DFT results

## SnW2MoS8 in P-6m2
r2SCAN+D3(BJ) results
cell length a: 3.269 angstrom
unit-cell parameter c: 24.65 angstrom